* lanthanum monosilicide, (001) slab, about 12 Å thick: DFT-PBEsol mean density of states in a window of roughly ±0.2 eV centred on EF 0.934 states/eV per atom
* MgFeIr2 [Fm-3m], (110) surface, 6.4 Å film: MVS mean density of states in a window of roughly ±0.2 eV centred on EF 0.747 states/eV per atom, spin polarisation near the Fermi level -19.84 %, maximum local spin moment 3.371 Bohr magnetons